Computed values

[r2SCAN] monoclinic ThMn₇O₁₂ (space group Pm): magnetic moment = 0.45 μ_B/atom
[r2SCAN+rVV10] orthorhombic BiTlCsBr₅ (space group Ima2): magnetic moment = 0.00 μ_B/atom